DFT results

We ran r2SCAN+rVV10 on weberite (Na2MgAlF7) and found that its bulk modulus is 74 GPa.
When ordered Hf$_{0.5}$Zr$_{0.5}$O$_{2}$ (P2$_{1}$/c) is calculated with r2SCAN+rVV10, the bulk modulus is 224 GPa.
We ran r²SCAN on Al$_{4}$Ag$_{4}$Sr$_{3}$ (Immm) and found that its bulk modulus is 50 GPa.
We ran r2SCAN+rVV10 on CaSbS$_{2}$Br (Pnma) and found that its bulk modulus is 34 GPa.
We ran r²SCAN on MoV$_{3}$O$_{6}$ (R3) and found that its bulk modulus is 213 GPa.
When GaZn$_{3}$Li (Cmcm) is calculated with r2SCAN+rVV10, the bulk modulus is 68 GPa.
When Hf$_{8}$Cr$_{8}$CdAg$_{7}$S$_{32}$ (Fmm2) is calculated with r²SCAN, the bulk modulus is 76 GPa.
When ZnLiP (F$\bar{4}$3m) is calculated with r2SCAN+rVV10, the bulk modulus is 72 GPa.